{"compound": "amorphous SiO2 film surface carrying 4.1 fluorine atoms per nm²", "system": "top Si atom (originally bonded to 3 O and 1 F) carrying 1 NMe2 (the surface has 1 F fewer), 1.45 nm² supercell", "method": "r2SCAN+rVV10", "remark": "a state may be metastable; one patch of a glass that a learned potential made", "Bader charge q of the silicon atom [e]": 3.33, "total ligand charge from Bader analysis [e]": -0.76, "outward displacement Δz of the silicon atom [Å]": 0.02, "shortest Si-surface bond distance, d_min [Å]": 1.62, "Nb(Si–surface), remaining": 3}